Simulation summary

Compound	Case	Method	Remark	Thermochemical threshold at 0 K [eV]
the gas-phase dissociative electron attachment e⁻ + SiF(OMe) → Si(OMe) + F⁻	-	r2SCAN-D4//ωB97X-D3(BJ)	not checked against measurements	3.13
gas-phase dissociative ionization e⁻ + RhH(chd) → Rh(chd) + H⁺ + 2 e⁻	chd: 1,3-cyclohexadiene	r2SCAN-D4//ωB97X-D3(BJ)	not checked against measurements	16.71
the gas-phase dissociative electron attachment e⁻ + SiBr4 → SiBr3 + Br⁻	-	PBE0-D3(BJ)//ωB97X-D3(BJ)	not checked against measurements	0.42
the gas-phase dissociative ionization e⁻ + GaMe2 → GaMe + CH3⁺ + 2 e⁻	-	r2SCAN-D4//ωB97X-D3(BJ)	not checked against measurements	11.57